Simulation summary

θ-TaN(0001), with a full layer of NH in the places of the next N, Ta atom (in Cl3H2NTa; bonded to N and 3 Cl, and to N of the surface) of the adsorbed product of the step N-TaCl4* + NH2 → N-TaCl3(NH2)* + Cl (earlier: TaCl5 binds at N-H and loses Cl as HCl), coverage 1.12 per nm² by r2SCAN ΔSCF on r2SCAN+rVV10 geometries (remark: its lab check passed, but had no case like this; an idealized termination; the slab is probably too thin, so it may be 0.4 eV off; its calibration, in a metal, may not carry over; the product may have lower forms; less sure for a transition metal in a compound) -> core-level Ta 4f7/2 binding energy (from the Fermi level, calibrated to one measured line) 24.70 eV